First-principles data

1. orthorhombic Ti₂GeO₆ in C222: MS2 (remark: doubtful: it includes the strain energy of another functional's geometry) E_mix (ref. TiO₂ and GeO₂, both P6222) -20.57 meV/atom